GeSb2Te4, free-standing 2D crystal | revPBE | calculated band gap: 0.3 eV
NbMoIrAg (space group Pmm2) | DFT-PBE | calculated band gap: 0.0 eV
Ni3PSn2Cl (space group R3m) | DFT-PBE | calculated band gap: 0.0 eV
PbSi5C3Ge3 (space group #156), uniaxial [1-100] strain of +2.25%, laterally clamped | DFT-PBE | calculated band gap: 0.0 eV
InNbC2 (space group #186), (0001)-plane biaxial strain: -3% | DFT-PBE | calculated band gap: 0.5 eV
2H-WSe2 (space group P63/mmc), -0.75% biaxial strain in the (0001) plane | rev-vdW-DF2 | calculated band gap: 1.0 eV; vs experiment: unstrained WSe2 (layer-type, P63/mmc): band gap = 1.2 eV
PtCu3Al8 (space group C222), +1.5% biaxial strain in the (001) plane | rSCAN | calculated band gap: 0.0 eV
LiCrO2 (space group #12) | hybrid DFT (HSE06) | calculated band gap: 4.7 eV
Mg4As2O9 (space group #165), (0001)-plane biaxial strain: -3.6% | HSE06+D3(BJ) | calculated band gap: 5.3 eV
cubic double perovskite Cs2NaBiI6, (111)-plane biaxial strain: +1.5% | HSE06@PBE | calculated band gap: 2.9 eV
Li4Mg (space group C2/m), +3% biaxial strain in the (001) plane | PBE+D3(BJ) | calculated band gap: 0.0 eV
LiAl (space group #227), fixed LiGa cell | DFT (r2SCAN) | calculated band gap: 0.0 eV; vs experiment: unstrained LiAl (NaTl type, Fd-3m): band gap = 0 eV (metallic, no gap)
Ti3CN (space group #148) | DFT-PBE | calculated band gap: 0.0 eV
ordered Na0.5Li1.5CO3 (space group #12), under an applied pressure of 12 GPa | DFT-PBEsol | calculated band gap: 4.3 eV
Al3PAs2 (space group Imm2) | DFT-PBEsol | calculated band gap: 1.3 eV
ZnGeO2 (space group #12), under an applied pressure of 6 GPa | optB88-vdW | calculated band gap: 1.1 eV
Pd2Ge (space group P63/mmc) | DFT-PBEsol | calculated band gap: 0.0 eV
NbWO4 (space group #65), uniaxial strain ε = -0.8% along [010] | DFT-PBEsol | calculated band gap: 0.0 eV
HfTa2S5Se (space group #156) | hybrid DFT (HSE06) | calculated band gap: 0.0 eV
rock-salt RbBr | DFT-PBEsol | calculated band gap: 4.2 eV; vs experiment: band gap = 7.4 eV (rocksalt)
rock-salt LiCl, (001)-plane biaxial strain: -2% | GW (G0W0 from PBE) | calculated band gap: 9.2 eV; vs experiment: unstrained LiCl (NaCl structure, Fm-3m): band gap = 9.4 eV
GeSc2Se2Te2 (space group #44) | DFT-PBEsol | calculated band gap: 0.2 eV
TlBPAs (space group #160), fixed InBPAs cell | HSEsol+SOC | calculated band gap: 0.0 eV
Ge2PtS3Se3, sheet, +1% biaxial strain in its plane | HSE06@PBE | calculated band gap: 1.2 eV